First-principles data

Si0.5Ge0.5(100)-2×1 capped with one Cl per dimer atom, etch step (*Si)SiCl3 + Cl(g) → *Si• + SiCl4(g) (Cl• breaking the last Si-Si back bond; once the site has reacted with 2 Cl2), simulation cell with a 1.22 nm² cross-section parallel to the surface
functional: r2SCAN+rVV10
remark: includes the strain of a crowded layer; one random arrangement of the alloy
Si-Cl separation at the saddle point (bond formed in the reaction): 2.84 Å
Si-Si distance at the transition state, a bond that the reaction breaks: 2.58 Å
minimum possible magnitude of the TS imaginary frequency: 247 1/cm

Si(100)-(2×1), with one H on each dimer atom, reaction Si-H* + Si2Cl6 → Si-Cl* + SiH(SiCl3)Cl2, 1.18 nm² cell
functional: r2SCAN+rVV10
dTS(Si–Cl) of the bond formed in the reaction: 2.65 Å
dTS(Si–H) of the bond formed in the reaction: 1.59 Å
dTS(Si–H) of the bond cleaved in the reaction: 1.68 Å
dTS(Si–Cl) of the bond cleaved in the reaction: 2.39 Å
TS imaginary frequency (lower bound): 141 1/cm
zero-point energy correction to the transition-state energy relative to the separated reactants: 0.00 eV

clean (0001) face of beta-Si3N4, etch step *Si + *NH2 + HCl(g) → *Si-Cl + NH3(g) (HCl turning NH2 into NH3; once the site has reacted with 2 HCl), computational cell spanning 1.50 nm² in the surface plane
functional: r2SCAN+rVV10
remark: the surface is metastable, as it has a lower form
Si-Cl distance at the transition state (a bond that the reaction forms): 2.33 Å
N-H distance at the transition state (a bond that the reaction forms): 2.15 Å
scissile Cl–H bond length in the transition structure: 1.31 Å
N-Si distance at the transition state (a bond that the reaction breaks, shorter of two): 1.75 Å
N-Si distance at the transition state (a bond that the reaction breaks, longer of two): 2.70 Å
lower bound on the magnitude of the TS imaginary frequency: 367 1/cm